Calculated properties

The (100) surface of ScPd2Cu (I4/mmm) (6.0 Å film) was studied in HSEsol, where its work function φ equals 4.03 eV. Ti6CoSe2(10-10) surface (P-62m) (11.9 Å film) was studied in PBEsol, where its work function φ equals 3.74 eV. Sb4Te3(11-20) surface (R-3m) (6.5 Å film) was studied in HSE06, where its work function φ equals 4.76 eV. Within r²SCAN, BaScSi(1 0 1) surface (P4/nmm) (8.0 Å film) is found to have a work function φ of 3.37 eV. TiPdNiAl(1 1 0) surface (F-43m) (10.6 Å film) was studied in vdW-DF-cx, where its work function φ equals 4.06 eV. The (101) surface of Ti4Fe5Ga (P4/mmm) (5.7 Å film) was studied in r²SCAN (remark: doubtful), where its work function φ equals 3.69 eV. Within LDA, the (110) surface of ZrTiAg (I4mm) (8.7 Å film) is found to have a work function φ of 4.02 eV. Within PBEsol, the (010) surface of TiVO4 (P21/m) (7.3 Å film) is found to have a work function φ of 4.80 eV. Ti2As(0 0 1) surface (I4/mmm) (14.1 Å film) was studied in LDA, where its work function φ equals 3.49 eV. Within r²SCAN, the (10-10) surface of ReB2-type RuB2 (P63/mmc) (10.0 Å film) is found to have a work function φ of 4.95 eV. Sr5Ga2(0 0 1) surface (C2/c) (4.0 Å film) was studied in HSE06, where its work function φ equals 2.56 eV. Within HSE06, a neutral Mo vacancy (next to 6 S) in a sheet of Mo3S5Te (27-atom cell) (remark: doubtful) is found to have a work function φ of 4.94 eV. Within r²SCAN, RuCoCu2Al6(11-20) surface (P3m1) (4.1 Å film) is found to have a work function φ of 4.49 eV. HfCu2(11-20) surface (P6/mmm) (10.6 Å film) was studied in HSE03, where its work function φ equals 4.12 eV. Within HSE06, NiV2S4(0 1 0) surface (C2/m) (7.9 Å film) is found to have a work function φ of 5.23 eV. Within vdW-DF-C09, a sheet of TaNiTe2 (Pmna) (1 layer) is found to have a work function φ of 4.25 eV.